Simulation summary

When a regular As-As bond near the Al₂O₃/As-terminated In₀.₅Ga₀.₅As(001) interface (1.2 Å into the In0.5Ga0.5As from interface 2, the lower As-terminated (001) face of In0.5Ga0.5As against Al2O3, total charge 0, reaction: among the atoms of As-As + HF, a step that breaks As-H, As-As and Al-F and forms As-As, As-H, Al-O, Al-F, O-Al and Al-F) is calculated with RPBE (remark: one path at one site in one model; a more direct path may be much lower; not checked against measurements), the forward barrier is 1.05 eV and the reverse barrier is 1.85 eV.